First-principles data

Formula & Space group & Theory & Atomic volume [Å³ per atom] \\
\hline
Co7Fe & P4/mmm, no. 123 & MEAM (force field) & 11.2 \\